{"formula": "ordered Zr0.25Ti0.75S2", "sg": "R-3m", "xc": "LDA", "volume [Å³ per atom]": 18.9}
{"formula": "CaSc2In3", "sg": "P4/mmm", "xc": "r2SCAN+SOC", "volume [Å³ per atom]": 24.2}